Simulation summary

an Al4As3Sb(010) slab [Cm, No. 8] (t_film = 4.1 Å) was studied in PET-OMAD-S+D3(BJ) (machine-learned potential), where its E_surf equals 0.9 J/m^2. a ScZnAlO4(11-20) slab [R3m, No. 160] (t_film = 4.8 Å) was studied in SevenNet-0 (machine-learned potential), where its E_surf equals 1.2 J/m^2. an InGa2Sb3(010) slab [Cm, No. 8] (t_film = 13.5 Å) was studied in SevenNet-0 (machine-learned potential), where its E_surf equals 0.3 J/m^2. Within PBEsol, the (10-10) surface of InAlO3 [P63/mmc] (5.6 Å film) is found to have an E_surf of 1.0 J/m^2. Within r²SCAN+D3(BJ), a Hf2Pd(100) slab [I4/mmm, No. 139] (t_film = 4.9 Å) (remark: doubtful: it includes the strain energy of another functional's geometry) is found to have an E_surf of 2.5 J/m^2. The (110) surface of zinc-blende AlP [F-43m] (5.8 Å film) was studied in SCAN (remark: doubtful: it includes the strain energy of another functional's geometry), where its E_surf equals 1.1 J/m^2. a Ni3Sn2Bi2(001) slab [C2/m, No. 12] (t_film = 10.4 Å) was studied in PET-OMat-S (machine-learned potential), where its E_surf equals 0.5 J/m^2. Within PBEsol, a Nb2W3(010) slab [Fmmm, No. 69] (t_film = 6.8 Å) is found to have an E_surf of 3.2 J/m^2.